Calculated properties

With optB88-vdW, we obtain for MoRuN2 (P3m1) (at 10 GPa) a DOS within ~0.2 eV of EF of 0.633 states/eV per atom. Calculations on AgIn (P-6m2, no. 187) with DFT (PBEsol) yield a DOS within ~0.2 eV of EF of 0.281 states/eV per atom and a mean magnitude of the group velocity on the Fermi surface of 11.32 10⁵ m/s.